Crystal	Symmetry	Case	measured	Functional	Remark	Result
c-Zr3N4	I-43d	-	band gap 1.6 eV (cubic (c-Zr3N4))	GGA-PBEsol	-	calculated widest gap near the Fermi level 0.749 eV; calculated gap between filled and empty levels 0.749 eV
Zr2SO3I4	P1	-	-	HSE06+D3	-	density 4.468 g/cm³; mean distance to the nearest neighbour 2.227 Å; lattice constant a 6.820 Å; lattice constant b 6.881 Å; lattice constant c 7.462 Å; mean distance from S to its nearest neighbour 1.691 Å
CaAg2In5	Immm	substitutional Zn impurity at the Ag site (Zn_Ag), 1 in 6	-	r²SCAN	-	lattice constant a 4.352 Å; lattice constant b 8.209 Å; lattice constant c 10.92 Å; mean distance from the doped site to its 9 nearest neighbours 2.995 Å; change in volume per atom -0.203 %
KNiAu3C6N6	P312	-	-	optPBE-vdW	-	largest spin moment on one atom 1.602 μB
W2TiMoTe8	P3m1	substitutional Bi impurity at the Te site (Bi_Te) (site 8 of 8), 1 in 24	-	r²SCAN	-	density of states within about 0.4 eV of the Fermi level 0.328 states/eV per atom
AlB2P2As	Cmc21	neutral missing P atom (v_P) (next to 2 B), 72-atom cell	-	r²SCAN	-	largest shift of a host atom 0.443 Å
VTa2NbC4(11-20) slab	R3m	7.7 Å film	-	HSE	-	work function 3.94 eV
NbRhCoGa(1 1 0) slab	F-43m	8.6 Å film	-	r²SCAN	-	density of states within about 0.2 eV of the Fermi level 0.469 states/eV per atom; spin polarisation near the Fermi level 7.36 %; largest spin moment on one atom 1.478 μB
InGa4BP6	P3m1	substitutional Sn impurity at the P site (Sn_P) (site 5 of 6), 1 in 24	-	DFT-LDA	-	calculated gap between filled and empty levels 0.000 eV
Ni3Sb	Pm-3m	-	-	r²SCAN	-	lattice constant a 3.694 Å; density 9.811 g/cm³; mean distance to the nearest neighbour 2.612 Å; mean distance from Ni to its 12 nearest neighbours 2.612 Å
ordered In0.6Ga0.4As0.2Sb0.8(1 0 0) slab	Imm2	6.7 Å film	-	r²SCAN	-	calculated band gap 0.27 eV
KRuO3(10-11) slab	R-3m	8.9 Å film	-	GGA-PBEsol	-	work function 3.21 eV
LiCl	F-43m	substitutional Cd impurity at the Li site (Cd_Li), 1 in 27	-	r²SCAN	-	net spin moment of the cell 1 μB; largest spin moment on one atom 0.367 μB
InNbO3	R-3	-	-	DFT-LDA	doubtful: it includes the strain energy of another functional's geometry	energy of formation -2.28 eV/atom
Fe4Pt3Pd	P-1	-	-	HSE	-	density of states within about 0.4 eV of the Fermi level 0.314 states/eV per atom; spin polarisation near the Fermi level -40.26 %; largest spin moment on one atom 3.596 μB
PtCu2(10-10) slab	P-3m1	11.6 Å film	-	HSE12s	-	work function 4.78 eV
Ba2IrO6	Fm-3m	-	-	GGA-PBEsol	-	density of states within about 0.2 eV of the Fermi level 0.567 states/eV per atom; shear modulus (Hill average) 24.62 GPa; Young's modulus (Hill average) 65.58 GPa; elastic constant C11 94.40 GPa; elastic constant C12 50.26 GPa; elastic constant C44 26.49 GPa
Rh2Pd	I4/mmm	substitutional Ni impurity at the Rh site (Ni_Rh), 1 in 18	-	AM05	-	density of states within about 0.4 eV of the Fermi level 1.658 states/eV per atom; spin polarisation near the Fermi level -0.15 %; net spin moment of the cell 3.47 μB; largest spin moment on one atom 0.681 μB
Mg8La	I4/mmm	(110) surface, 20.3 Å film	-	HSE	-	density of states within about 0.2 eV of the Fermi level 0.442 states/eV per atom
MnRh5In4	P4/mmm	(101) surface, 12.4 Å film	-	HSE	-	density of states within about 0.2 eV of the Fermi level 0.252 states/eV per atom; spin polarisation near the Fermi level 4.46 %; largest spin moment on one atom 4.323 μB
Nb3WS8	Cm	substitutional Sc impurity at the Nb site (Sc_Nb) (site 3 of 3), 1 in 12	-	SG4	-	density of states within about 0.4 eV of the Fermi level 0.501 states/eV per atom
LaPdIn4	Cmcm	-	-	GGA-PBEsol	-	lowest optical phonon at the zone centre (negative if imaginary) 44.46 cm⁻¹
Y4AgSeS2	P2/m	neutral Se-on-Ag antisite, 32-atom cell	-	HSE	-	density of states within about 0.4 eV of the Fermi level 0.407 states/eV per atom
Zr2Ni12Si7	P-3	substitutional Ge impurity at the Si site (Ge_Si) (6-fold site), 1 in 14	-	GGA-PBEsol	-	density of states within about 0.4 eV of the Fermi level 0.534 states/eV per atom
Sr4AsPClBr	P2/m	-	-	v2-sregTM	doubtful	mean electron mass 0.47 m_e
MAX-phase Ti2GaN	-	substitutional Au impurity at the Ga site (Au_Ga), 1 in 8	-	r2SCAN+SOC	-	density of states within about 0.4 eV of the Fermi level 0.416 states/eV per atom
AgCu3Au4Sn4	C2/m	-	-	r²SCAN	-	shortest distance between two atoms 2.656 Å
Mg5P8	C2/m	-	-	r²SCAN	-	lattice constant a 6.420 Å; lattice constant b 11.11 Å; lattice constant c 7.022 Å
monoclinic BaCO3	P21/m	-	-	HSE	-	lattice constant a 4.559 Å; lattice constant b 5.289 Å; lattice constant c 7.027 Å
ordered MgS0.2Te0.8(1 0 0) slab	I-4m2	6.7 Å film	-	HSE	doubtful: the cells may differ in a second way, such as a distortion that only some of them made, so their differences needn't come from the stated change	electron affinity 3.07 eV
ZrNbFe3Co	R3m	-	-	mBEEF	not the ground state	calculated band gap 0.00 eV
VPd12	Im-3	substitutional Au impurity at the Pd site (Au_Pd), 1 in 24	-	r2SCAN+SOC	-	substitution energy -0.17 eV